{"compound": "atomic O adsorbed on Al-terminated NiAl(100)", "method": "rev-vdW-DF2", "net Bader charge on the adsorbate [e]": -1.65, "work function change on adsorption (one adsorbate per 1.0 nm²) [eV]": 0.20, "highest harmonic wavenumber of the adsorbate [cm-1]": 557}
{"compound": "ZrCl4 on (2×2)-reconstructed InP(100) with one H per surface P dimer", "system": "coverage 0.72 × 10¹⁴ cm⁻², molecular state", "method": "r²SCAN+rVV10", "net Bader charge on the adsorbate [e]": -0.26, "vacuum level shift on adsorption [eV]": 0.61}
{"compound": "H2 adsorbed on Al-terminated RuAl(100) precovered with 5.6 Cl per nm²", "system": "1.07 nm² cell", "method": "rev-vdW-DF2", "remark": "the search may have missed a lower arrangement of the layer", "net Bader charge on the adsorbate [e]": -0.04, "work function change on adsorption [eV]": 0.03, "highest harmonic wavenumber of the adsorbate [cm-1]": 3927}
{"compound": "SiCl4_ad on the Si termination of tetragonal WSi2(112) already bearing F adatoms at an areal density of 14.5 nm⁻²", "system": "lateral cell area: 1.24 nm²", "method": "rev-vdW-DF2", "remark": "the surface itself rearranges; the layer rearranges into a lower form than its reference; the layer has a lower arrangement that the search missed; may include a further rebuilding of the surface", "net Bader charge on the adsorbate [e]": 0.03, "work function change on adsorption [eV]": -0.07, "highest harmonic wavenumber of the adsorbate [cm-1]": 596}
{"compound": "Si2Cl6 adsorbed on Si-terminated C54-TiSi2(111) precovered with 13.2 F per nm²", "system": "1.36 nm² cell", "method": "rev-vdW-DF2", "remark": "the surface itself rearranges; the layer rearranges into a lower form than its reference; the layer has a lower arrangement that the search missed; the search may have missed a lower arrangement of the layer; may include a further rebuilding of the surface; the layer is metastable", "net Bader charge on the adsorbate [e]": 0.04, "work function change on adsorption [eV]": 0.05, "highest harmonic wavenumber of the adsorbate [cm-1]": 585}
{"compound": "C2H6 adsorption complex on hydroxylated rutile SnO2(110) (4.7 terminal OH/nm², 4.7 bridging OH/nm²)", "system": "coverage 0.78 × 10¹⁴ cm⁻², molecular state", "method": "r²SCAN+rVV10", "net Bader charge on the adsorbate [e]": 0.00, "vacuum level shift on adsorption [eV]": -0.02}
{"compound": "BF3 adsorbed on bare Al(111)", "system": "coverage 0.91 per nm², intact", "method": "r²SCAN+rVV10", "remark": "some Bader basins are ill defined", "net Bader charge on the adsorbate [e]": -0.07}
{"compound": "Cl2 adsorbed on the fluorinated m-ZrO2(-111) surface with a surface F density of 18.0 nm⁻²", "system": "coverage 0.75 × 10¹⁴ cm⁻², molecular state", "method": "r²SCAN+rVV10", "remark": "the surface is metastable, as it has a lower form", "net Bader charge on the adsorbate [e]": 0.03, "vacuum level shift on adsorption [eV]": -0.18}
{"compound": "acetylacetone (enol) adsorbed on amorphous Si3N4 with 4.3 F and 4.3 NH per nm²", "system": "coverage 0.86 × 10¹⁴ cm⁻², molecular state", "method": "r²SCAN+rVV10", "remark": "one small patch, and a learned potential made the glass; the surface is metastable, as it has a lower form", "net Bader charge on the adsorbate [e]": 0.01, "vacuum level shift on adsorption [eV]": -0.75}
{"compound": "OOH adsorbed on Rh(111) with an O precoverage of 11.9 nm⁻²", "system": "lateral cell area: 1.01 nm²", "method": "rev-vdW-DF2", "remark": "the layer rearranges into a higher form than its reference, and a lower one may exist; an adsorbed state may be short-lived", "net Bader charge on the adsorbate [e]": -0.34, "work function change on adsorption [eV]": -0.69, "highest harmonic wavenumber of the adsorbate [cm-1]": 3565}
{"compound": "SiH3Cl adsorbate on Ni/Si-terminated NiSi(111) with a preadsorbed iPr-amd density of 1.3 nm⁻²", "system": "1.54 nm² cell, iPr-amd: N,N'-diisopropylacetamidinate", "method": "rev-vdW-DF2", "remark": "an adsorbed state may be short-lived", "net Bader charge on the adsorbate [e]": -0.08, "work function change on adsorption [eV]": 0.33, "highest harmonic wavenumber of the adsorbate [cm-1]": 2199}
{"compound": "SiH2I2 adsorbed on Si-terminated NiSi2(111) precovered with 8.7 Cl per nm²", "system": "1.15 nm² cell", "method": "rev-vdW-DF2", "remark": "the surface itself rearranges", "net Bader charge on the adsorbate [e]": 0.04, "work function change on adsorption [eV]": 0.00, "highest harmonic wavenumber of the adsorbate [cm-1]": 2204}
{"compound": "Ru(MeCp)2 adsorbed on Ru(0001) precovered with 7.5 CO per nm²", "system": "lateral cell area: 1.59 nm²", "method": "rev-vdW-DF2", "net Bader charge on the adsorbate [e]": 0.40, "work function change on adsorption [eV]": -1.37, "highest harmonic wavenumber of the adsorbate [cm-1]": 3148}
{"compound": "CH3C(CH)CH adsorbed on Al/Cu-terminated θ-CuAl2(101)", "method": "rev-vdW-DF2", "remark": "the surface itself rearranges", "net Bader charge on the adsorbate [e]": -1.92, "work function change on adsorption (one adsorbate per 1.41 nm²) [eV]": -0.31, "highest harmonic wavenumber of the adsorbate [cm-1]": 3029}
{"compound": "H atom adsorbed on Ir(111) at an I precoverage of 2.9 nm⁻²", "system": "lateral cell area: 1.03 nm²", "method": "rev-vdW-DF2", "net Bader charge on the adsorbate [e]": -0.09, "work function change on adsorption [eV]": 0.01, "highest harmonic wavenumber of the adsorbate [cm-1]": 2107}
{"compound": "SiH2I adsorbed on (100)-oriented, Co/Si-terminated CoSi after predeposition of 20.5 Co atoms per nm²", "system": "lateral cell area: 1.17 nm²", "method": "rev-vdW-DF2", "remark": "an adsorbed state may be short-lived", "net Bader charge on the adsorbate [e]": -0.09, "work function change on adsorption [eV]": -0.19, "highest harmonic wavenumber of the adsorbate [cm-1]": 1487}
{"compound": "OH adsorbed on Mo(321) with an Br precoverage of 7.2 nm⁻²", "system": "lateral cell area: 1.11 nm²", "method": "rev-vdW-DF2", "net Bader charge on the adsorbate [e]": -0.61, "work function change on adsorption [eV]": -0.09, "highest harmonic wavenumber of the adsorbate [cm-1]": 3567}
{"compound": "SiH3(NMe2) adsorbed on Si(111), with one F on each top Si atom", "system": "coverage 0.87 per nm², intact", "method": "r²SCAN+rVV10", "remark": "an idealized termination", "net Bader charge on the adsorbate [e]": 0.10, "vacuum level shift on adsorption [eV]": -0.54}
{"compound": "Al(CH3)3 adsorbed on Al-terminated γ-TiAl(110) precovered with 17.5 Al per nm²", "system": "1.37 nm² cell", "method": "rev-vdW-DF2", "remark": "an adsorbed state may be short-lived", "net Bader charge on the adsorbate [e]": -0.25, "work function change on adsorption [eV]": -0.12, "highest harmonic wavenumber of the adsorbate [cm-1]": 3000}
{"compound": "CH3C(CH)CH3–MoSi2(110) adsorption system (tetragonal substrate, molybdenum/silicon surface termination)", "method": "rev-vdW-DF2", "net Bader charge on the adsorbate [e]": -1.56, "work function change on adsorption (one adsorbate per 1.25 nm²) [eV]": -0.26, "highest harmonic wavenumber of the adsorbate [cm-1]": 2980}
{"compound": "AlEt3 adsorbed on bare hexagonal La2O3(0001)", "system": "coverage 0.83 × 10¹⁴ cm⁻², molecular state", "method": "r²SCAN+rVV10", "net Bader charge on the adsorbate [e]": 0.00, "vacuum level shift on adsorption [eV]": 0.44}
{"compound": "pyridine adsorbed on amorphous Ta2O5 with 4.7 OH per nm²", "system": "coverage 0.79 × 10¹⁴ cm⁻², molecular state", "method": "r²SCAN+rVV10", "remark": "distant slab atoms move, so it may depend on the cell's size; one small patch, and a learned potential made the glass; the surface is metastable, as it has a lower form", "net Bader charge on the adsorbate [e]": 0.12, "vacuum level shift on adsorption [eV]": -0.05}
{"compound": "SiMe3(NMe2) adsorbed on α-quartz SiO2(10-10) with 7.6 vicinal silanols per nm²", "system": "coverage 0.76 per nm², intact", "method": "r²SCAN+rVV10", "remark": "at best metastable, as a reacted form is lower in r2SCAN+rVV10", "net Bader charge on the adsorbate [e]": 0.15, "vacuum level shift on adsorption [eV]": -0.86}
{"compound": "Pt(CH2CHCH2)2/PtSi(011) (b < a < c setting, Si-terminated) with 5.7 Cl/nm² preadsorbed", "system": "lateral cell area: 1.58 nm²", "method": "rev-vdW-DF2", "net Bader charge on the adsorbate [e]": -1.21, "work function change on adsorption [eV]": -0.45, "highest harmonic wavenumber of the adsorbate [cm-1]": 3126}
{"compound": "CH3 adsorbed on Ru/Si-terminated CsCl-type RuSi(110) precovered with 8.2 CH3 per nm²", "system": "lateral cell area: 0.97 nm²", "method": "rev-vdW-DF2", "remark": "the surface itself rearranges; the layer rearranges into a higher form than its reference, and a lower one may exist", "net Bader charge on the adsorbate [e]": -0.27, "work function change on adsorption [eV]": -0.16, "highest harmonic wavenumber of the adsorbate [cm-1]": 3052}
{"compound": "ZrCp(NMe2)3 adsorbed on fluorinated bixbyite Y2O3(111), with 3.1 bridging F per nm²", "system": "coverage 0.52 × 10¹⁴ cm⁻², molecular state", "method": "r²SCAN+rVV10", "net Bader charge on the adsorbate [e]": -0.09, "vacuum level shift on adsorption [eV]": -0.14}
{"compound": "MeOH adsorbed on bare diamond(100), with symmetric dimers (2×1)", "system": "coverage 0.99 × 10¹⁴ cm⁻², molecular state", "method": "r²SCAN+rVV10", "remark": "a lower magnetic state wasn't used; at best metastable, as a reacted form is lower in r2SCAN+rVV10", "net Bader charge on the adsorbate [e]": 0.01, "vacuum level shift on adsorption [eV]": -0.43}
{"compound": "CH adsorbed on silicon-terminated TaSi2(10-12) after deposition of 15.7 at./nm² of silicon", "system": "lateral cell area: 1.53 nm²", "method": "rev-vdW-DF2", "remark": "the surface itself rearranges; the layer rearranges into a higher form than its reference, and a lower one may exist; an adsorbed state may be short-lived; the layer has a lower arrangement that the search missed; the layer is metastable", "net Bader charge on the adsorbate [e]": -1.92, "work function change on adsorption [eV]": -0.11, "highest harmonic wavenumber of the adsorbate [cm-1]": 2971}
{"compound": "SiH3(NiPr2) on an initially clean (110) surface of GaAs", "system": "coverage 0.74 × 10¹⁴ cm⁻², molecular state", "method": "r²SCAN+rVV10", "net Bader charge on the adsorbate [e]": 0.05, "vacuum level shift on adsorption [eV]": -0.74}
{"compound": "pyridine adsorbed on Ge(110), with one H on each top Ge atom", "system": "coverage 0.74 × 10¹⁴ cm⁻², molecular state", "method": "r²SCAN+rVV10", "net Bader charge on the adsorbate [e]": 0.00, "vacuum level shift on adsorption [eV]": -0.22}
{"compound": "RhCl2 adsorbed on Al/Rh-terminated RhAl(110) precovered with 5.9 AlCl per nm²", "system": "1.01 nm² cell", "method": "rev-vdW-DF2", "remark": "the layer rearranges into a higher form than its reference, and a lower one may exist; an adsorbed state may be short-lived", "net Bader charge on the adsorbate [e]": -1.65, "work function change on adsorption [eV]": -0.15, "highest harmonic wavenumber of the adsorbate [cm-1]": 310}
{"compound": "CH3CH2CH adsorbed on Si-terminated Mo5Si3(110)", "method": "rev-vdW-DF2", "net Bader charge on the adsorbate [e]": -1.17, "work function change on adsorption (one adsorbate per 1.01 nm²) [eV]": -0.43, "highest harmonic wavenumber of the adsorbate [cm-1]": 3007}